Within DFT-HSE06, the Ge$_{\mathrm{Al}}$–H$_{\mathrm{i}}$ pair in w-AlN (charge +1, spin 1/2, about Cs symmetry, nucleus: Al with 4 N at 1.88 to 1.96 Å and 1 H at 1.99 Å, 1.99 Å from the atom with the most spin, mean of 2 alike) (remark: this charge is never the stable one; the isotropic part lacks core polarization) is found to have a principal ²⁷Al hyperfine value (smallest in size) of -10.8 MHz, a principal ²⁷Al hyperfine value (middle in size) of -14.6 MHz and a principal ²⁷Al hyperfine value (largest in size) of -14.6 MHz.
The Zn$_{\mathrm{Al}}$–H$_{\mathrm{i}}$ pair in corundum (Al$_2$O$_3$) (charge +1, spin 1/2, about C1 symmetry, nucleus: Al with 6 O at 1.82 to 1.98 Å, 1.89 Å from the atom with the most spin) was studied in DFT-HSE06 (remark: the isotropic part lacks core polarization), where its principal ²⁷Al hyperfine value (smallest in size) equals -22.1 MHz, its principal ²⁷Al hyperfine value (middle in size) equals -24.8 MHz and its principal ²⁷Al hyperfine value (largest in size) equals -25.3 MHz.